Computed values

Q: What does GGA-PBEsol give for ZrTi₂Co [No. 63]?
A: The density ρ is 6.26 g/cm3, the signed distance to the hull of all other phases (positive above) is 13 meV per atom and the DOS(E_F) is 1.24 per eV per atom.